First-principles data

DD-PBE0 on HSE06 geometries run on monoclinic ZrO2 (P21/c), Ga on Zr's site next to Ga on Zr's site, charge -1, spin 1/2, about C1 symmetry, nucleus: Zr with 7 O at 2.03 to 2.29 Å, 2.2 Å from the atom with the most spin (remark: this charge is never the stable one; the isotropic part lacks core polarization) finished: axial ⁹¹Zr hyperfine coupling b (A∥ = a + 2b) = -1.31 MHz